DFT results

Calculations on C_Si-B_Si in beta-Si3N4 (charge +1, spin 1, about Cs symmetry, nucleus: N with 3 Si at 1.73 to 1.75 Å, 2.79 Å from the atom with the most spin, mean of 2 alike) with r²SCAN on HSE06 geometries (remark: in a test radical the isotropic part was over 25% off the all-electron value) yield an isotropic hyperfine parameter A_iso of ¹⁴N of 3.14 MHz and a ¹⁴N dipolar HFCC A_dip (A∥ = A_iso + 2A_dip) of 1.87 MHz.